Computed values

1. Ge2W [I4/mmm, tetragonal], -0.5% uniaxial strain along [110]: r2SCAN (remark: without LO-TO splitting) top zone-centre optical mode 272 cm^-1
2. Au2SnTe4Zn [I-42m, tetragonal]: PBEsol+D3(BJ) near-Fermi-level density of states (DOS, window half-width ≈ 0.2 eV) 0.203 states/eV per atom
3. BaPdAlSi2 [I-4m2]: PBEsol near-Fermi-level density of states (DOS, window half-width ≈ 0.2 eV) 0.269 states/eV per atom, modulus of rigidity (Hill average) 50.82 GPa, Young's modulus (Voigt–Reuss–Hill average) 127.8 GPa, elastic modulus C11 149.5 GPa, elastic modulus C12 52.23 GPa, elastic modulus C13 60.82 GPa
4. ordered Mg0.5Hg0.5S0.25Se0.75 [P3m1, trigonal], -3% biaxial strain in the (10-10) plane, other dimensions held: PBEsol strain energy Es 17.61 meV per atom, half-trace of the in-plane stress tensor (compression negative) -3.739 GPa